DFT results

- Ta2WB6 (space group R-3m): RPA@r²SCAN (remark: doubtful: the cell and its end members may not have kept one structure) ΔE_mix vs. P6/mmm TaB₂ and P6/mmm WB₂ 0.540 meV/atom